Simulation summary

| Crystal | Symmetry | Case | Functional | Energy of cleavage [J/m^2] |
|---|---|---|---|---|
| W$_{2}$S$_{3}$Se | Pmn2$_{1}$, no. 31 | 2D sheet, 2 layers | PBE+D3(BJ) | 0.59 |